cubic CdS (110)/tetragonal CuAlTe$_2$ (110) stack, fit 4 / r2SCAN+rVV10 with HSE06 band edges (remark: this method missed its lab check) / valence band offset E$_v$(CdS) − E$_v$(CuAlTe$_2$): -1.27 eV / conduction band offset E$_c$(CdS) − E$_c$(CuAlTe$_2$): -1.27 eV
junction between In$_{0.125}$Al$_{0.5}$Ga$_{0.375}$As and AlAs, pseudomorphic on In$_{0.3125}$Al$_{0.6875}$As(001) / HSE06+SOC / conduction band offset E$_c$(AlAs) − E$_c$(In$_{0.125}$Al$_{0.5}$Ga$_{0.375}$As): -0.089 eV / valence band offset E$_v$(In$_{0.125}$Al$_{0.5}$Ga$_{0.375}$As) − E$_v$(AlAs): 0.251 eV / calculated band gap of In$_{0.125}$Al$_{0.5}$Ga$_{0.375}$As: 1.619 eV / calculated band gap of AlAs: 1.781 eV
monoclinic Ba$_3$As$_{14}$ (010) on top of orthorhombic BaTiO$_3$ (010) / r2SCAN+rVV10 / W$_{sep}$: 0.29 J m-2 / shortest distance across the interface: 1.78 Å / interface dipole barrier: 0.51 eV
I4/mcm Mo5Ge3(100) on P4/nmm InBi(001) / r2SCAN+rVV10 / W$_{sep}$: 1.49 J m-2 / shortest distance across the interface: 2.82 Å / contact potential difference (CPD): -0.29 eV
a-Al$_2$O$_3$/Cr$_3$Pt interface / DFT-r2SCAN (remark: a learned potential made the glass; this method failed a lab check: effective work function on HfO₂) / WF_eff: 4.216 eV
Cmcm Zr3AlN(010) on R-3m GaGeTe(0001) / r2SCAN+rVV10 with HSE06 band edges (remark: this method failed a lab check: a barrier's change between two metals on one substrate) / Schottky barrier Φ$_n$: 0.79 eV / Schottky barrier Φ$_p$: 0.02 eV
Si/a-Ca$_{0.6}$Si$_{0.4}$O$_{1.4}$ interface / dielectric-dependent PBE0 (remark: a learned potential made the glass; this method failed its lab check) / calculated E$_g$ of the dielectric: 6.775 eV
orthorhombic TiGe$_2$ (111) on top of cubic ThP (100) / r2SCAN+rVV10 / W$_{sep}$: 1.57 J m-2 / shortest distance across the interface: 2.43 Å / contact potential difference (CPD): 1.58 eV
4H-SiC/a-Al$_{0.6}$Si$_{0.4}$O$_{0.38}$N$_{0.88}$ interface / dielectric-dependent PBE0 (remark: a learned potential made the glass) / calculated E$_g$ of the dielectric: 4.968 eV
cubic Mg$_2$Ge (111) on top of rhombohedral Th$_3$N$_4$ (0001) / r2SCAN+rVV10 / W$_{sep}$: 1.03 J m-2 / shortest distance across the interface: 2.13 Å / interface dipole barrier: 0.01 eV
monoclinic Li$_3$TaO$_4$ (001)/hexagonal MgMoN$_2$ (10$\bar{1}$2) stack / r2SCAN+rVV10 with HSE06 band edges / valence band offset E$_v$(Li$_3$TaO$_4$) − E$_v$(MgMoN$_2$): -3.38 eV / conduction band offset E$_c$(Li$_3$TaO$_4$) − E$_c$(MgMoN$_2$): 1.50 eV
orthorhombic NiGe (101) on top of trigonal SiTe$_2$ (10$\bar{1}$0) / r2SCAN+rVV10 / W$_{sep}$: 1.40 J m-2 / shortest distance across the interface: 2.27 Å / contact potential difference (CPD): 0.06 eV
tetragonal IrO$_2$ (110) on top of rhombohedral SnSb$_2$Te$_4$ (0001) / r2SCAN+rVV10 (remark: this method failed a lab check: work of separation) / W$_{sep}$: 0.91 J m-2
largely disordered MgSr on amorphous ZrO2 with 7 O/nm² between them / DFT-r2SCAN (remark: a learned potential made the glass; this method failed its lab check) / WF_eff: 3.452 eV
AlAs0.3125Sb0.6875/In0.875Al0.0625Ga0.0625As on InAs0.875P0.125(001) / HSE06+SOC / conduction band offset E$_c$(In$_{0.875}$Al$_{0.0625}$Ga$_{0.0625}$As) − E$_c$(AlAs$_{0.3125}$Sb$_{0.6875}$): -1.129 eV / valence band offset E$_v$(AlAs$_{0.3125}$Sb$_{0.6875}$) − E$_v$(In$_{0.875}$Al$_{0.0625}$Ga$_{0.0625}$As): 0.107 eV / calculated band gap of AlAs$_{0.3125}$Sb$_{0.6875}$: 1.432 eV / calculated band gap of In$_{0.875}$Al$_{0.0625}$Ga$_{0.0625}$As: 0.411 eV
ScAs on diamond(001) / r2SCAN with HSE06 band edges (remark: this method failed its lab check) / Schottky barrier Φ$_n$: 4.27 eV / Schottky barrier Φ$_p$: 1.03 eV